Simulation summary

| Compound | Space group | Case | Theory | Remark | Surface formation energy [J m⁻²] |
|---|---|---|---|---|---|
| RhCo | P6̄m2 | (112̄0)-oriented surface, 7.9 Å film | PBEsol | - | 2.74 |
| ZrTiN2 | R-3m | (10-10) surface, 5.4 Å film | PET-OMat-S (machine-learned potential) | - | 2.44 |
| PbSnSSe | R3m | (112̄0)-oriented surface, 4.2 Å film | PBE | doubtful: it includes the strain energy of another functional's geometry | 0.12 |
| Pt₂Al₉ | P2₁/c | (001)-oriented surface, 4.4 Å film | PBEsol | - | 1.48 |
| GaAlO₃ | R3̄ | (0001)-oriented surface, 4.5 Å film | MACE-MPA-0 (machine-learned potential) | - | 1.08 |
| m-hafnium dioxide | - | (010)-oriented surface, 10.3 Å film | PBE | doubtful: it includes the strain energy of another functional's geometry | 2.62 |
| B2 TiRu | - | (110)-oriented surface, 6.5 Å film | r2SCAN | doubtful: it includes the strain energy of another functional's geometry | 2.84 |
| 2H-aluminum monophosphide | - | (101̄0)-oriented surface, 16.7 Å film | PBE | doubtful: it includes the strain energy of another functional's geometry | 0.79 |
| Heusler NbRu₂Al | - | (110)-oriented surface, 6.5 Å film | r2SCAN+rVV10 | doubtful: it includes the strain energy of another functional's geometry | 3.07 |
| ScGaN₂ | P3m1 | (112̄0)-oriented surface, 6.7 Å film | PET-MAD-S 1.6 (machine-learned potential) | - | 1.50 |
| MoCoSi | F4̄3m | (110)-oriented surface, 7.8 Å film | r2SCAN | doubtful: it includes the strain energy of another functional's geometry | 2.04 |
| 1T-lithium titanium disulfide | P3̄m1 | (101̄0)-oriented surface, 5.9 Å film | PBEsol | - | 0.78 |
| Ge₂STe | Cm | (010)-oriented surface, 16.1 Å film | PBEsol | doubtful: it includes the strain energy of another functional's geometry | 0.38 |
| TiNbRu₂ | Fm3̄m | (110)-oriented surface, 8.7 Å film | WC | doubtful: it includes the strain energy of another functional's geometry | 2.36 |
| hexagonal close-packed lanthanum metal | - | (101̄0)-oriented surface, 9.5 Å film | LDA | doubtful: it includes the strain energy of another functional's geometry | 0.90 |
| TiVSi4 | P2/c | (001) surface, 8.7 Å film | LDA | - | 2.30 |